[r2SCAN] CsGdS2 (#166): largest spin moment on one atom = 7.004 μB
[r2SCAN+D3(BJ)-ATM] Ga2AsSb (Pmn21), Zn substituting for Ga (site 3 of 4), 1 in 16: substitution energy = 0.5 eV
[SevenNet-l3i5 (machine-learned potential)] CuAlF6 (#148): formation energy = -2.4 eV/atom
[PBEsol] WSiC2 (11-20) (#160), 9.3 Å thick film: surface energy = 2.2 J/m2